DFT results

HSE06+D3(BJ) predicts that monoclinic SbGaTe$_{3}$ (space group P2$_{1}$/m) has an energy of formation of -0.2 eV/atom.
GGA-PBEsol gives tetragonal Ta-Au compound TaAu (space group P4/mmm) (3/3 superlattice) an energy of formation of -0.1 eV/atom.